B9C3N8 (space group #12) by r2SCAN meta-GGA → net moment 0.00 μB/atom
Cu21La24Sb32 (space group #146) by r2SCAN meta-GGA → net moment 0.00 μB/atom
Cu4Mg4NiO9 (space group Imm2) by HSE06 hybrid DFT → net moment 0.00 μB/atom
AcNi2As2 (space group P4/nmm) by r2SCAN meta-GGA → net moment 0.00 μB/atom